amorphous InGaZnO4, O atom (bonded to 3 In and 1 Zn at 2.05 to 2.21 Å), non-defective cell, melt-quench realization 5 by LAK on r²SCAN geometries (remark: such values missed their lab check; a learned potential made the glass) => quadrupole coupling C_Q of ¹⁷O 1.76 MHz